## ScN (P6$_3$/mmc, no. 194), -1.5% biaxial strain in the (0001) plane
DFT (LDA) results
lattice constant a: 3.605 Å
lattice constant c: 4.446 Å
density: 3.914 g/cm³
mean distance to the nearest neighbour: 2.081 Å
shortest distance from Sc to its first shell of neighbours: 2.081 Å
longest distance from Sc to its first shell of neighbours: 2.223 Å
measured: unstrained ScN (phase not stated): density 4.21 g/cm³ (theoretical density, cubic)